Calculated properties

- GaP, Sn at the P position, charge 0, spin 1/2, about C1 symmetry, nucleus: Sn with 4 Ga at 2.52 to 2.66 Å, part of the defect and with the most spin: HSE06 hybrid DFT (remark: the isotropic part lacks core polarization) principal ¹¹⁹Sn hyperfine value (smallest in size) -398 MHz, principal ¹¹⁹Sn hyperfine value (middle in size) 556 MHz, principal ¹¹⁹Sn hyperfine value (largest in size) 562 MHz
- rutile SnO2 (space group P42/mnm), Rh on Sn's site, charge 0, spin 1/2, about D2h symmetry, nucleus: Sn with 6 O at 2.06 to 2.07 Å, 4.76 Å from the atom with the most spin, mean of 4 alike: HSE06 hybrid DFT (remark: the isotropic part lacks core polarization) principal ¹¹⁹Sn hyperfine value (smallest in size) 0.82 MHz, principal ¹¹⁹Sn hyperfine value (middle in size) 1.61 MHz, principal ¹¹⁹Sn hyperfine value (largest in size) 1.66 MHz
- wurtzite ZnO (space group P63mc), Mg on Zn's site next to Sn on Zn's site, charge +1, spin 1/2, about Cs symmetry, nucleus: Sn with 4 O at 2.02 to 2.03 Å, part of the defect and with the most spin: HSE06 hybrid DFT (remark: probably depends on the cell's size; the isotropic part lacks core polarization) principal ¹¹⁹Sn hyperfine value (smallest in size) -9439 MHz, principal ¹¹⁹Sn hyperfine value (middle in size) -9439 MHz, principal ¹¹⁹Sn hyperfine value (largest in size) -9440 MHz